Computed values

formula & space group & functional & remark & formation energy [eV per atom] & lab value \\
\hline
AgK$_{2}$Rb$_{2}$F$_{5}$ & C2/m & AM05 & doubtful: it includes the strain energy of another functional's geometry & -2.24 & - \\
ZnAl2SnBi4 & I-42m & PET-OMAD-S (machine-learned potential) & - & 0.11 & - \\
SrCaO$_{4}$ & C2 & r2SCAN & - & -2.16 & - \\
Al$_{2}$PSb & Pmn2$_{1}$ & LDA & doubtful: it includes the strain energy of another functional's geometry & -0.32 & - \\
In3Al2PAs4 & R3m & LAK & doubtful: it includes the strain energy of another functional's geometry & -0.47 & - \\
LiZrPtGa & F$\bar{4}$3m & LDA & doubtful: it includes the strain energy of another functional's geometry & -0.89 & - \\
CoCuGa2 & I-4m2 & RPA@r2SCAN & doubtful: it includes the strain energy of another functional's geometry & -0.12 & - \\
BaLaFeO4 & I4mm & HSE06 & - & -2.66 & - \\
HfGaAl & Pmma & r2SCAN & - & -0.37 & - \\
tricalcium tungstate & C2/m & LDA & doubtful: it includes the strain energy of another functional's geometry & -3.16 & Ca3WO6 (P21/c): formation enthalpy = -2930.5 kJ/mol (298 K) \\
CoRh2Au & I-4m2 & LDA & doubtful: it includes the strain energy of another functional's geometry & 0.28 & - \\
NaGaGeO$_{4}$ & I$\bar{4}$ & PBEsol & - & -1.85 & - \\
CsCu$_{2}$VS$_{4}$ & Ama2 & PBEsol & - & -0.89 & - \\
CdAg$_{2}$SnS$_{4}$ & I$\bar{4}$ & PET-OMat-S (machine-learned potential) & - & -0.37 & CdAg2SnS4 (phase not stated): formation enthalpy = -383.3 kJ/mol (298 K) \\
ZrMoSn$_{2}$S$_{8}$ & C2/m & PET-MAD-S 1.6 (machine-learned potential) & - & -0.84 & - \\
Cd$_{5}$S$_{4}$Te & I$\bar{4}$m2 & SevenNet-0 (machine-learned potential) & - & -0.60 & - \\
MgAgInSn & Cm & OFR2 & - & -0.04 & - \\
Rb4RhO4 & C2/m & LDA & doubtful: it includes the strain energy of another functional's geometry & -1.38 & - \\
NaS$_{2}$F$_{2}$ & C2/m & r2SCAN & - & -1.38 & - \\
LaRhF$_{6}$ & R$\bar{3}$ & PBEsol & - & -2.77 & - \\
Hf$_{4}$Si$_{2}$CN & P$\bar{3}$m1 & r2SCAN & - & -1.02 & - \\
Cd3MoN4 & Pmn21 & PET-OMat-S (machine-learned potential) & - & 0.03 & - \\
LaZnAsN & R3m & HSE06 & - & -0.76 & - \\
LaNi & R$\bar{3}$m & r2SCAN & - & -0.24 & LaNi (Cmcm): formation enthalpy = -49.6 kJ/mol (298 K, high temperature calorimetry) \\